Calculated properties

Rb₂PdAgF₆ (space group Fm-3m), cell parameters taken from K₂PdAgF₆ | r²SCAN+SOC | electronic density of states near the Fermi level (within about 0.2 eV): 0.395 states/eV per atom